Sr2YScAg2S2Se4 (space group C2/m) by DFT-r2SCAN => formation energy -1.73 eV per atom
Sr4BiSbO (space group Cmcm) by MACE-MPA-0 (machine-learned potential) => formation energy -1.57 eV per atom
Cu2Te (space group Cmcm) by PET-MAD-S 1.6 (machine-learned potential) (remark: doubtful: it includes the strain energy of another functional's geometry) => formation energy 0.00 eV per atom [measured: Cu2Te (phase not stated): formation enthalpy -41.8 kJ/mol, or -0.144 eV/atom (298.15 K)]
Sc6PAs5 (space group C2/m) by DFT-PBEsol => formation energy -1.44 eV per atom
C14 TaCo2 (space group P6_3/mmc) by MACE-MPA-0 (machine-learned potential) => formation energy -0.22 eV per atom
Ba2 Fe2 O9 Pb1 Sr1 (space group P-3m1) by DFT-PBEsol => formation energy -1.94 eV per atom
Au1 Ru4 Sc5 (space group P4/mmm) by PET-MAD-S 1.6 (machine-learned potential) => formation energy -0.70 eV per atom
CuAgBiO4 (space group P-1) by SevenNet-0 (machine-learned potential) => formation energy -0.69 eV per atom
La2 Rh3 Zn1 (space group P6_3/mmc) by DFT-PBEsol => formation energy -0.63 eV per atom
Zr2TaSi2 (space group P4/mbm) by DFT-HSE06 (remark: doubtful: it includes the strain energy of another functional's geometry) => formation energy -0.95 eV per atom
Ba4MgCd3 (space group Im-3m) by DFT-HSE06 => formation energy -0.25 eV per atom
MgHgZn2Se4 (space group I-4) by DFT-r2SCAN => formation energy -0.84 eV per atom
Cr1 Fe3 Sb4 (space group P-3m1) by DFT-HSE06 (remark: doubtful: it includes the strain energy of another functional's geometry) => formation energy 0.22 eV per atom
Cd1 Hg4 S1 Se4 (space group Imm2) by mBEEF (remark: doubtful: it includes the strain energy of another functional's geometry) => formation energy -0.29 eV per atom
Ge2 I8 K3 Rb1 (space group Amm2) by PBEsol+D3 (remark: doubtful: it includes the strain energy of another functional's geometry) => formation energy -1.47 eV per atom
Ga1 Ge2 Ir1 (space group Cmcm) by OFR2 (remark: doubtful: it includes the strain energy of another functional's geometry) => formation energy -0.21 eV per atom
Ge6 S2 Se7 Sn4 Te1 (space group Pm) by DFT-r2SCAN (remark: doubtful: it includes the strain energy of another functional's geometry) => formation energy -0.22 eV per atom
Au3 Bi1 In2 (space group Cmcm) by DFT-PBEsol => formation energy -0.17 eV per atom
Co1 Fe1 Pt1 (space group P-6m2) by DFT-r2SCAN => formation energy -0.17 eV per atom
Ca1 La2 Mg5 (space group I4/mmm) by PET-OMAD-S (machine-learned potential) => formation energy -0.11 eV per atom
cesium fluoroborate (space group Pnma) by r2SCAN+D3(BJ)-ATM+SOC (remark: doubtful: it includes the strain energy of another functional's geometry) => formation energy -3.27 eV per atom [measured: formation enthalpy -1887.8 kJ/mol (298 K)]
Re1 Si1 Ta1 (space group P-62m) by DFT (LDA) (remark: doubtful: it includes the strain energy of another functional's geometry) => formation energy -0.49 eV per atom
Cr8 V1 (space group I4/mmm) by PET-OMat-S (machine-learned potential) => formation energy -0.03 eV per atom
Ba2 Bi1 I1 (space group R-3m) by r2SCAN-L (remark: doubtful: it includes the strain energy of another functional's geometry) => formation energy -1.56 eV per atom
Ag1 Al4 Au3 O8 (space group Imm2) by DFT-PBEsol => formation energy -2.01 eV per atom
Cr3 V1 W2 (space group P4/mmm) by r2SCAN+rVV10 (remark: doubtful: it includes the strain energy of another functional's geometry) => formation energy 0.10 eV per atom
Co2 Ga3 (space group P-3m1) by vdW-DF2 (remark: doubtful: it includes the strain energy of another functional's geometry) => formation energy -0.01 eV per atom
Ag1 Er1 Te2 (space group P-42_1m) by PET-OMat-S (machine-learned potential) => formation energy -0.91 eV per atom
Ag1 La5 Zn4 (space group P4/mmm) by DFT-HSE06 (remark: doubtful: it includes the strain energy of another functional's geometry) => formation energy -0.33 eV per atom
Al4 Mn1 Ru5 (space group P4/mmm) by DFT (LDA) (remark: doubtful: it includes the strain energy of another functional's geometry) => formation energy -0.49 eV per atom
Ge4 Hf2 Mo3 (space group P2_1/c) by r2SCAN+D3(BJ) => formation energy -0.44 eV per atom
Al1 La3 Pd6 Zn2 (space group P-3m1) by WC (remark: doubtful: it includes the strain energy of another functional's geometry) => formation energy -0.65 eV per atom